Crystal & Case & Theory & Remark & Core-level Zn 2p binding-energy shift (relative to its element's mean in the defect-free film) [eV] \\
\hline
amorphous In-Ga-Zn oxide (In:Ga:Zn = 2:1:2) & Zn atom (neighbours O at 1.88, 1.92, 2.00 and 2.06 Å; nearest metal Zn at 3.00 Å; 3.07 Å from the defect) at interstitial H (charge +1; as a hydroxyl; nearest metals Zn at 2.3 Å, Ga at 2.5 Å, Zn at 2.5 Å, In at 2.7 Å and Ga at 2.9 Å) & r²SCAN ΔSCF & not checked against measurements; a learned potential made the glass; without the cell's charged background, about 0.2 eV higher per unit of positive charge & -0.11 \\